4H-silicon carbide, Mo(Si) center, 4H polytype, quasicubic silicon site, +2 charge state, defect density 1 × 10²⁰ cm⁻³, without phonon-electron scattering, orientational average; HSE06 (partly with r2SCAN force constants) + T-matrix and Boltzmann transport (remark: the same calculation in r2SCAN missed its lab check on dopants that give free carriers; the defect's scattering is probably a little low; from a small supercell, whose images affect the defect strongly); κ_L (300 K, boundary MFP 20 nm): 24.6 W m-1 K-1; κ_L (300 K, boundary MFP 100 nm): 49.6 W m-1 K-1; κ_L (300 K, boundary MFP 1000 nm): 82.4 W m-1 K-1